Relaxed structures from a DFT study of Ge on In's site at the In core of the 30° Shockley partial in InP (F-43m)

They can include metastable forms and reference structures, such as a clean host or a free molecule. Learned potentials proposed many of the starting structures, and made any amorphous part.

The defect in the dipole's cell (GeIn287P288, charge +1), relaxed in r2SCAN:
576
Lattice="22.3452 -20.4671 0.9988 21.172 20.4671 -0.9253 0 0 16.707" pbc="T T T"
P 13.006 9.793 -0.407
In 27.544 7.221 -0.252
P 27.514 9.775 -0.254
In 15.431 10.644 -0.281
In 29.91 10.637 -0.336
P 15.458 13.212 -0.26
P 17.894 6.391 -0.228
P 25.141 6.375 -0.196
In 20.313 7.229 -0.192
P 20.284 9.784 -0.206
In 22.697 10.629 -0.2
P 22.698 13.186 -0.159
In 17.887 14.048 -0.173
In 25.105 14.035 -0.193
In 25.214 3.822 -0.136
P 17.956 16.608 -0.078
P 25.128 16.59 -0.108
In 20.382 17.473 -0.054
In 15.86 0.442 0.035
In 22.943 0.414 0.023
P 13.523 -0.481 0.142
In 28.009 -2.974 0.233
In 13.55 -3.036 0.296
P 30.532 -7.222 0.389
P 32.987 -3.735 0.367
In 11.178 -6.57 0.488
In 32.951 -6.322 0.48
P 11.228 -4.054 0.498
P 8.739 -7.289 0.625
In 6.346 -3.01 0.744
In 35.424 -2.928 0.858
P 6.389 -0.446 0.878
In 4.055 0.467 1
P 42.926 -0.433 1.097
In 40.525 0.427 1.159
P 35.619 -0.401 1.312
P 4.406 3.002 1.252
In 6.859 3.833 1.309
P 6.921 6.39 1.423
In 35.926 3.9 1.536
P 9.974 -0.64 1.636
P 35.972 6.445 1.567
In 9.359 7.206 1.617
P 11.892 2.921 1.719
P 33.53 3.114 1.699
In 31.16 7.255 1.688
P 31.139 9.805 1.724
In 11.793 10.673 1.662
In 14.302 3.827 1.844
P 14.244 6.385 1.762
P 28.768 6.38 1.822
In 16.667 7.235 1.848
P 16.649 9.796 1.819
In 26.311 10.626 1.842
In 28.827 3.824 1.889
P 21.524 6.378 1.903
In 23.935 7.224 1.895
P 23.904 9.78 1.885
In 19.071 10.637 1.88
P 19.087 13.197 1.919
P 26.306 13.181 1.88
In 21.503 14.047 1.937
P 31.277 -0.458 1.971
P 19.184 2.977 1.952
P 26.432 2.967 1.95
In 21.596 3.823 1.968
P 21.559 16.606 2.032
In 23.972 17.469 2.005
P 24.197 -0.439 2.099
In 12.244 0.409 2.145
In 19.351 0.428 2.134
In 26.602 0.415 2.053
P 16.95 -0.427 2.185
P 19.52 -17.483 2.304
In 21.932 -16.619 2.255
P 22.003 -14.062 2.339
In 24.421 -13.211 2.344
In 22 -6.39 2.339
P 21.935 -3.834 2.261
In 17.104 -2.98 2.3
In 24.349 -2.991 2.266
In 17.205 -13.187 2.406
P 24.445 -10.652 2.373
P 17.205 -10.635 2.431
In 19.614 -9.79 2.379
In 26.866 -9.808 2.418
P 19.588 -7.235 2.359
P 26.858 -7.248 2.384
P 14.71 -3.85 2.41
P 29.236 -3.84 2.354
In 31.654 -2.959 2.391
In 33.513 0.653 2.354
In 14.754 -6.406 2.45
In 29.279 -6.399 2.459
In 9.963 -3.105 2.481
P 31.727 -10.684 2.559
In 12.377 -9.825 2.568
P 12.359 -7.275 2.611
P 34.163 -7.216 2.597
In 7.535 -6.441 2.722
In 36.597 -6.4 2.829
P 7.56 -3.889 2.782
In 7.821 0.427 2.808
P 36.658 -3.839 2.927
In 39.104 -3.008 3.024
P 2.955 -0.437 3.103
In 0.563 0.435 3.162
P 39.364 -0.459 3.25
In 36.981 0.379 3.379
P 8.133 2.928 3.381
P 37.098 2.962 3.582
In 10.592 3.724 3.746
P 10.583 6.309 3.727
In 34.777 7.275 3.672
In 32.378 3.984 3.812
P 32.35 6.509 3.796
In 12.999 7.214 3.833
P 13.004 9.788 3.77
In 29.934 10.64 3.828
P 17.885 6.38 3.949
In 27.561 7.233 3.915
P 27.529 9.788 3.918
In 15.429 10.638 3.902
P 15.453 13.203 3.93
P 15.526 2.971 3.969
P 30.039 2.963 3.962
In 17.952 3.821 4.025
In 25.222 3.82 4.034
P 25.157 6.376 3.976
In 20.306 7.225 3.985
P 20.284 9.784 3.969
In 22.699 10.635 3.975
P 22.712 13.195 4.015
In 17.879 14.043 4.013
In 25.123 14.051 3.981
In 30.121 0.386 4.099
P 22.82 2.97 4.061
P 17.939 16.601 4.12
P 25.187 16.614 4.064
In 20.361 17.464 4.132
P 27.736 -0.456 4.191
P 20.595 -0.435 4.205
In 15.663 0.426 4.236
In 22.992 0.419 4.183
P 23.124 -17.476 4.341
In 25.547 -16.614 4.345
In 20.724 -2.987 4.344
In 18.318 -16.624 4.405
P 25.626 -14.057 4.437
In 20.8 -13.207 4.434
P 23.209 -7.243 4.436
P 18.323 -3.838 4.38
P 25.565 -3.848 4.376
In 27.983 -2.999 4.415
P 13.223 -0.436 4.37
P 18.391 -14.063 4.479
In 28.052 -13.212 4.503
P 20.814 -10.648 4.466
P 28.09 -10.649 4.517
In 16.005 -9.795 4.531
In 23.229 -9.801 4.459
P 15.979 -7.245 4.522
In 18.382 -6.392 4.451
In 25.628 -6.404 4.461
P 32.989 -3.732 4.539
In 13.477 -2.988 4.477
P 13.605 -10.652 4.627
In 30.518 -9.8 4.629
P 30.533 -7.226 4.566
In 11.116 -6.364 4.673
In 32.951 -6.318 4.657
P 11.06 -3.772 4.691
P 8.738 -7.272 4.797
In 6.432 -3.002 4.911
In 35.452 -2.972 5.025
P 6.727 -0.441 5.001
In 4.279 0.426 5.141
In 33.589 0.651 5.148
P 42.871 -0.443 5.302
In 40.483 0.429 5.388
P 4.441 2.98 5.416
P 35.829 -0.473 5.508
In 6.881 3.814 5.466
P 6.931 6.377 5.586
In 35.952 3.902 5.683
P 35.981 6.447 5.746
In 9.363 7.203 5.786
In 11.793 10.671 5.838
P 11.84 2.886 5.926
P 33.567 3.101 5.871
P 14.229 6.361 5.943
In 31.144 7.289 5.906
P 31.134 9.831 5.917
In 14.273 3.795 6.032
In 28.815 3.831 6.027
P 28.761 6.388 6.001
In 16.655 7.22 6.026
P 16.646 9.782 5.998
In 26.312 10.619 6.014
P 19.192 2.977 6.124
P 26.423 2.968 6.13
In 21.603 3.822 6.14
P 21.528 6.376 6.076
In 23.939 7.22 6.063
P 23.904 9.776 6.058
In 19.07 10.627 6.056
P 19.092 13.187 6.094
P 26.3 13.173 6.059
In 21.508 14.044 6.11
P 31.465 -0.387 6.181
P 21.57 16.603 6.199
In 23.981 17.477 6.163
P 16.974 -0.435 6.281
P 24.16 -0.445 6.302
In 19.37 0.427 6.266
In 26.549 0.415 6.271
In 21.922 -16.616 6.436
P 21.927 -3.838 6.449
In 24.339 -2.996 6.449
P 19.51 -17.48 6.484
P 22 -14.058 6.518
In 24.415 -13.201 6.523
P 19.584 -7.235 6.545
In 21.995 -6.393 6.521
P 14.713 -3.856 6.537
P 29.256 -3.822 6.526
In 17.105 -2.987 6.456
In 17.212 -13.184 6.58
P 17.206 -10.633 6.616
P 24.446 -10.643 6.55
In 19.615 -9.79 6.56
In 26.868 -9.801 6.597
P 26.865 -7.239 6.561
In 14.761 -6.41 6.608
In 29.288 -6.386 6.633
In 31.673 -2.914 6.56
In 12.103 0.401 6.565
P 31.728 -10.688 6.734
In 12.377 -9.823 6.707
P 12.362 -7.276 6.702
P 34.159 -7.219 6.774
In 7.531 -6.46 6.906
In 9.927 -3.105 6.92
In 36.592 -6.403 7.02
P 7.529 -3.912 7
P 36.64 -3.842 7.134
In 39.081 -2.994 7.215
P 2.993 -0.428 7.199
In 7.677 0.444 7.234
In 0.597 0.435 7.292
P 39.288 -0.44 7.481
In 36.9 0.463 7.627
P 8.089 2.963 7.583
P 9.93 -0.631 7.743
P 37.098 3.012 7.768
In 34.765 7.287 7.842
In 10.56 3.743 7.943
P 10.574 6.323 7.907
P 13.006 9.79 7.945
In 32.364 3.895 7.96
P 32.361 6.446 7.971
In 12.996 7.216 8.009
In 29.912 10.635 8.017
P 15.555 2.976 8.141
P 30 3.001 8.133
P 17.894 6.39 8.124
In 27.547 7.222 8.094
P 20.285 9.783 8.146
P 27.515 9.775 8.098
In 15.433 10.636 8.08
P 15.462 13.201 8.11
In 30.185 0.459 8.211
P 22.812 2.967 8.242
In 17.968 3.838 8.195
In 25.215 3.819 8.213
P 25.143 6.373 8.156
In 20.314 7.227 8.159
In 22.699 10.628 8.15
P 22.7 13.184 8.193
In 17.89 14.042 8.185
In 25.106 14.034 8.157
P 25.13 16.589 8.243
P 27.8 -0.438 8.349
P 17.96 16.602 8.283
In 20.386 17.469 8.305
P 20.542 -0.431 8.393
In 15.861 0.442 8.387
In 22.947 0.414 8.376
P 23.136 -17.476 8.508
In 25.56 -16.616 8.505
In 20.705 -2.983 8.524
P 13.523 -0.48 8.494
In 18.334 -16.616 8.59
P 25.631 -14.059 8.603
In 20.804 -13.203 8.615
P 20.82 -10.646 8.643
In 23.234 -9.798 8.638
P 23.216 -7.24 8.613
In 18.366 -6.387 8.631
In 25.634 -6.397 8.637
P 18.298 -3.831 8.561
P 25.576 -3.84 8.551
In 13.55 -3.036 8.649
In 27.992 -2.986 8.581
P 18.395 -14.058 8.658
In 28.06 -13.225 8.67
P 28.09 -10.659 8.692
In 15.989 -9.791 8.708
P 15.958 -7.236 8.703
P 30.527 -7.232 8.742
P 32.967 -3.746 8.716
P 13.577 -10.627 8.804
In 30.516 -9.808 8.804
In 11.179 -6.569 8.842
In 32.945 -6.331 8.833
P 11.228 -4.053 8.852
P 8.741 -7.29 8.978
In 6.348 -3.011 9.095
In 35.401 -2.947 9.209
P 6.391 -0.447 9.231
In 4.057 0.467 9.354
P 42.939 -0.438 9.47
In 40.542 0.424 9.544
P 4.407 3.002 9.605
P 35.602 -0.404 9.68
In 6.859 3.832 9.663
P 6.921 6.389 9.777
In 35.947 3.903 9.876
P 35.973 6.446 9.916
P 9.975 -0.639 9.987
In 9.36 7.205 9.971
In 11.796 10.669 10.015
P 11.892 2.921 10.072
P 33.537 3.137 10.072
P 14.244 6.384 10.116
In 31.149 7.276 10.063
P 31.135 9.822 10.091
In 14.302 3.826 10.197
In 28.81 3.84 10.23
P 28.761 6.393 10.181
In 16.668 7.231 10.203
In 23.934 7.224 10.244
P 16.653 9.79 10.177
P 23.904 9.78 10.237
In 19.075 10.633 10.234
In 26.311 10.627 10.193
P 26.306 13.182 10.232
P 19.183 2.977 10.305
P 26.423 2.97 10.308
In 21.595 3.823 10.319
P 21.524 6.377 10.255
P 19.093 13.192 10.275
In 21.508 14.043 10.291
P 31.268 -0.46 10.358
In 26.586 0.418 10.427
P 21.566 16.602 10.387
In 23.978 17.467 10.358
P 16.948 -0.427 10.538
P 24.187 -0.44 10.465
In 12.245 0.41 10.497
In 19.349 0.427 10.486
In 21.941 -16.619 10.61
P 21.933 -3.835 10.617
In 24.346 -2.992 10.624
In 33.483 0.674 10.626
P 19.531 -17.484 10.659
P 22.005 -14.061 10.695
In 24.422 -13.211 10.699
P 24.445 -10.651 10.728
In 19.614 -9.79 10.732
P 19.587 -7.235 10.714
P 26.856 -7.248 10.738
In 21.999 -6.39 10.694
P 29.226 -3.841 10.705
In 17.104 -2.98 10.654
In 31.643 -2.973 10.741
In 17.208 -13.187 10.754
P 17.205 -10.635 10.784
In 26.866 -9.809 10.771
In 14.754 -6.404 10.805
In 29.277 -6.402 10.809
P 14.71 -3.848 10.765
In 9.964 -3.104 10.834
P 31.727 -10.685 10.915
In 12.376 -9.82 10.924
P 34.165 -7.22 10.948
P 12.359 -7.271 10.967
In 7.535 -6.44 11.074
P 7.561 -3.888 11.134
In 36.594 -6.391 11.188
In 7.823 0.428 11.16
P 36.647 -3.82 11.289
In 39.103 -3.014 11.378
P 2.966 -0.439 11.461
In 0.578 0.436 11.524
P 39.329 -0.46 11.624
In 36.952 0.396 11.741
P 8.135 2.928 11.735
P 37.117 2.966 11.922
In 34.778 7.271 12.021
In 10.593 3.725 12.1
P 10.585 6.31 12.082
P 13.006 9.789 12.124
In 32.36 3.982 12.169
P 32.352 6.501 12.163
In 13.001 7.213 12.187
In 29.927 10.652 12.189
P 15.526 2.971 12.323
P 30.02 2.986 12.312
P 17.887 6.377 12.304
P 25.149 6.381 12.331
In 20.306 7.223 12.339
In 27.55 7.242 12.271
P 20.286 9.782 12.323
P 27.524 9.795 12.274
In 15.43 10.641 12.255
In 22.7 10.633 12.329
P 15.456 13.208 12.282
In 25.125 14.05 12.335
P 22.813 2.971 12.415
In 17.952 3.819 12.379
In 25.211 3.826 12.388
P 22.715 13.193 12.369
In 17.884 14.041 12.365
P 25.19 16.612 12.419
In 22.98 0.42 12.542
In 30.122 0.422 12.46
P 17.944 16.6 12.471
In 20.367 17.463 12.484
P 20.586 -0.436 12.561
P 27.751 -0.446 12.559
In 15.661 0.426 12.59
P 23.13 -17.474 12.698
In 25.552 -16.612 12.701
P 18.321 -3.84 12.735
P 25.573 -3.841 12.732
In 20.722 -2.988 12.7
P 13.222 -0.436 12.724
In 18.342 -16.618 12.757
P 18.39 -14.06 12.832
P 25.629 -14.054 12.792
In 20.801 -13.204 12.789
P 20.815 -10.645 12.82
In 23.231 -9.797 12.814
P 23.213 -7.239 12.791
In 18.38 -6.394 12.805
In 25.633 -6.398 12.817
In 13.477 -2.987 12.831
In 27.991 -2.991 12.772
In 28.054 -13.209 12.857
P 28.091 -10.645 12.872
In 16.004 -9.799 12.884
P 15.977 -7.249 12.876
P 30.531 -7.222 12.918
P 32.98 -3.748 12.879
P 13.603 -10.658 12.981
In 30.518 -9.798 12.983
In 11.115 -6.361 13.029
In 32.953 -6.336 13.009
P 11.059 -3.77 13.046
P 8.735 -7.262 13.154
In 6.435 -3.001 13.265
In 35.406 -2.938 13.365
P 6.734 -0.441 13.355
Ge 33.553 0.697 13.409
In 4.289 0.427 13.496
P 42.868 -0.443 13.653
In 40.484 0.436 13.739
P 35.617 -0.365 13.848
P 4.445 2.982 13.771
In 6.884 3.816 13.82
P 6.934 6.379 13.94
In 35.962 3.863 14.02
P 35.96 6.411 14.096
In 9.365 7.206 14.14
P 33.575 2.951 14.172
In 11.797 10.674 14.192
P 11.841 2.887 14.28
P 14.23 6.361 14.298
In 31.138 7.293 14.263
P 16.648 9.783 14.35
P 31.131 9.833 14.271
In 14.273 3.796 14.386
In 28.797 3.845 14.382
P 21.525 6.377 14.432
P 28.753 6.398 14.355
In 16.656 7.22 14.379
In 23.935 7.223 14.42
P 23.902 9.777 14.414
In 19.071 10.627 14.409
In 26.309 10.622 14.372
P 19.094 13.187 14.448
P 26.299 13.175 14.416
P 31.62 -0.308 14.463
P 19.19 2.977 14.48
P 26.412 2.972 14.482
In 21.6 3.823 14.496
In 21.51 14.044 14.463
In 23.983 17.477 14.516
P 16.97 -0.436 14.635
In 19.364 0.426 14.621
In 26.543 0.42 14.629
P 21.572 16.603 14.552
P 24.156 -0.445 14.655
P 19.516 -17.475 14.841
In 21.929 -16.61 14.792
P 21.929 -3.839 14.803
In 17.103 -2.988 14.81
In 24.341 -2.995 14.805
P 22.004 -14.052 14.872
In 17.197 -13.204 14.933
In 24.42 -13.192 14.877
P 24.454 -10.633 14.904
In 19.608 -9.798 14.914
P 19.581 -7.241 14.898
P 26.885 -7.218 14.915
In 21.994 -6.395 14.876
P 14.711 -3.858 14.891
P 29.298 -3.773 14.88
In 31.733 -2.885 14.913
In 12.103 0.402 14.92
P 17.197 -10.649 14.968
In 26.878 -9.784 14.951
In 14.759 -6.412 14.962
In 29.311 -6.353 14.988
P 31.731 -10.684 15.088
In 12.376 -9.826 15.061
P 12.361 -7.279 15.056
P 34.164 -7.215 15.128
In 7.528 -6.455 15.264
In 9.927 -3.104 15.275
In 36.59 -6.375 15.357
P 7.528 -3.908 15.356
P 36.632 -3.802 15.459
P 2.996 -0.427 15.549
In 39.083 -2.986 15.557
In 0.601 0.437 15.639
In 7.679 0.445 15.589
P 39.237 -0.426 15.798
P 8.09 2.964 15.937
In 36.846 0.484 15.975
P 9.931 -0.63 16.1
P 37.09 3.025 16.126
In 34.764 7.274 16.199
In 10.561 3.745 16.297
In 32.377 3.838 16.302
P 10.575 6.324 16.261
P 32.371 6.4 16.292
In 12.997 7.219 16.363
In 30.24 0.471 16.548
P 15.555 2.976 16.496
P 29.997 3.002 16.469
P 22.811 2.967 16.596
In 17.968 3.839 16.551
P 20.539 -0.432 16.746
P 27.838 -0.427 16.673
P 23.138 -17.475 16.863
In 18.331 -16.61 16.944
In 25.562 -16.614 16.859
P 18.297 -3.833 16.914
P 25.591 -3.832 16.902
In 20.704 -2.984 16.877
P 18.391 -14.054 17.012
P 25.633 -14.056 16.956
In 20.801 -13.201 16.967
In 28.062 -13.22 17.022
P 28.094 -10.653 17.045
P 20.821 -10.644 16.996
In 23.235 -9.794 16.991
P 23.222 -7.236 16.966
In 18.364 -6.39 16.983
In 25.641 -6.39 16.99
In 15.986 -9.798 17.061
P 15.956 -7.242 17.056
P 13.576 -10.639 17.155
In 30.519 -9.8 17.156
